Calculated properties

## HfO₂:Ti (Pca2₁, Ti on 18.8% of cation sites), stress-free, one quasi-random Hf26Ti6O64 cell, uniform polarization reversal through the tetragonal structure
r2SCAN+rVV10 results
remark: the tetragonal structure is distorted
V_TS per cation: 32.76 Å^3
computed E_gap (at the transition state): 3.25 eV

## Cl₂ on H-covered Ru(0001) (θ_H = 1 ML, fcc hollows), coverage 0.99 per nm², intact
rev-vdW-DF2 results
remark: not checked against measurements; at best metastable, as a reacted form is lower in r2SCAN+rVV10
adsorption energy, negative when adsorption is favourable: -0.28 eV

## amorphous InGaZnO₄ film surface with an areal OH density of 6.9/nm², HfCl4 adsorbed on a full inhibitor layer of aniline (bound by aniline + OH* → C6H6N* + H2O; 4.3 per nm²), 1.16 nm² cell
r2SCAN+rVV10 results
remark: one patch of a glass that a learned potential made; the slab has a lower form
nearest-neighbor distance from the molecule's Hf to inhibitor C: 2.99 angstrom
vertical distance of the precursor's Hf above the undisturbed layer's highest heavy atom: 0.9 angstrom
net QTAIM (Bader) charge of the adsorbed species: -0.06 e

## amorphous HfO₂ with 6.7 F/nm², etch step *HfF4 + HCl(g) → *HfF4-Cl + H (on 1 O) (HCl splitting its H-Cl bond), at a site where one Hf atom starts bonded to O at 1.96, O at 2.03, O at 2.03, F at 2.16, F at 2.18, F at 2.25, F at 2.43 Å, 1.19 nm² cell
rev-vdW-DF2//r2SCAN+rVV10 results
remark: not checked against measurements; one patch of a glass that a learned potential made; one site of one small amorphous model; the surface is metastable, as it has a lower form
adsorption energy before reaction (negative if bound): -0.58 eV

## TiO₂ (rutile), (111) film strained 50% of the way to the lattice of SnO2, space group Cc
DD-PBE0 on r2SCAN+rVV10 geometries results
remark: not checked against measurements
computed E_gap: 3.18 eV

## α-Al₂O₃, F_O-C_Al pair, charge 0
DFT (r2SCAN) results
remark: such values missed their lab check
initial-state O 1s core-level binding energy shift relative to the pristine crystal, averaged over 2 atoms at 3.7 Å from the defect center (lower value of 2 inequivalent site types at that distance): -0.08 eV
initial-state O 1s core-level binding energy shift relative to the pristine crystal for an atom 3.7 Å from the defect center (higher value of 2 inequivalent site types at that distance): 0.39 eV
initial-state chemical shift of the oxygen 1s binding energy for one atom 3.8 Å from the centre of the defect, referenced to the perfect lattice: -0.05 eV
initial-state chemical shift of the oxygen 1s binding energy for one atom 4.4 Å from the centre of the defect, referenced to the perfect lattice: 0.06 eV

## amorphous In-Ga-Zn oxide (In:Ga:Zn = 1:2:1), Ga atom (bonded to 4 O; to 5 O without the defect; 2.35 Å from the defect) at an O vacancy holding two H (charge 0; as two H on metals; the missing O was bonded to 1 Ga and 3 Zn; nearest metals Zn at 1.7 Å, Zn at 1.9 Å, Zn at 1.9 Å, Ga at 2.4 Å and In at 3.5 Å)
DFT (r2SCAN) results
remark: such values missed their lab check; a learned potential made the glass; includes a lasting rearrangement of the glass
⁷¹Ga quadrupolar coupling constant C_Q: 23.0 MHz
EFG tensor asymmetry: 0.68

## Si, point defect Pt_Si, net spin 1 μB at charge +1 and 0 μB at charge 0
HISS results
remark: the spin is unsure
mass-weighted displacement ΔQ between charge states +1 and 0: 2.30 amu^½ Å
largest single-atom relaxation between charge states +1 and 0: 0.14 angstrom

## gas-phase reaction ReO3(OtBu) → ReO3(OH) + Me2C=CH2
ωB97M-V//PBE0-D3(BJ) results
remark: not checked against measurements
reaction enthalpy at 298 K: 87.0 kJ/mol
ΔG_rxn at 298 K and 1 bar: 33 kJ/mol
ΔG_rxn at 500 K and 1 bar: -6 kJ/mol
ΔG_rxn at 700 K and 1 bar: -44 kJ/mol

## amorphous 2:1:2 indium-gallium-zinc oxide, O atom (bonded to 3 In and 1 Zn; 2.00 Å from the defect) at interstitial H (charge -1; as a hydroxyl; nearest metals Zn at 2.6 Å, In at 2.7 Å, In at 2.7 Å, Zn at 2.9 Å and In at 2.9 Å)
DFT (r2SCAN) results
remark: such values missed their lab check; a learned potential made the glass; it may ionize in a larger cell; metals trap two of the electrons, and in HSE06 such forms are almost never as stable as charge +1
¹⁷O QCC (C_Q): -2.88 MHz
EFG tensor asymmetry: 0.04

## halite-type ZnO with strontium replacing 8.33% of the host cations, stress-free, one quasi-random Zn44Sr4O48 cell
DFT (LDA) results
remark: not checked against measurements
lattice parameter a: 4.309 angstrom

## free-standing (-111) slab of monoclinic (P21/c) ZrO₂ with 5 cation layers, with 3 NH3 taken up on each face per 44 Å² cell
r2SCAN+rVV10 results
remark: not checked against measurements
percent change in the distance between cation planes 1 and 2 with respect to the bulk (counting inward from each surface and averaging the two): 0.3 %
percent change in the distance between cation planes 2 and 3 with respect to the bulk (counting inward from each surface and averaging the two): 0.4 %